{"compound": "5-coordinate surface site on α-AlF3(01-12)", "system": "reaction Al* + F* + SiCl4(g) → AlCl* + SiFCl3(g) at a top Al atom (originally bonded to 5 F), cell area 1.92 nm²", "method": "r²SCAN+rVV10", "remark": "not checked against measurements; a state may be metastable", "reaction energy of the ligand's uptake [eV]": 0.45}
{"compound": "α-Al2O3 (0001), clean surface", "system": "reaction AlCl3(NH3)* + NH3(g) → AlCl3(NH3)2* at a top Al atom (originally bonded to 3 O), cell area 1.37 nm²", "method": "r²SCAN+rVV10", "remark": "not checked against measurements; a state may be metastable", "reaction energy of the ligand's uptake [eV]": -1.36}